formula; symmetry; system; functional; remark; result
C49 titanium disilicide; No. 63; (110) top surface, current along [001], single crystal with fully diffuse surfaces; r2SCAN + a Boltzmann size-effect model; "not checked against measurements; its bulk resistivity comes from a calculation that missed its lab check"; "295 K resistivity of a 5 nm-thick film 28.5 μΩ·cm; 295 K resistivity of a 10 nm-thick film 21.2 μΩ·cm; 295 K resistivity of a 20 nm-thick film 17.1 μΩ·cm"
LuGe2; No. 63; averaged over orientations, single crystal with fully diffuse surfaces; r2SCAN + spin-orbit coupling + a Boltzmann size-effect model; "not checked against measurements; its bulk resistivity comes from a calculation that missed its lab check"; "295 K resistivity of a 5 nm-thick film 44.2 μΩ·cm; 295 K resistivity of a 10 nm-thick film 36.3 μΩ·cm; 295 K resistivity of a 20 nm-thick film 32.3 μΩ·cm; 295 K resistivity of a 50 nm-thick film 30.1 μΩ·cm"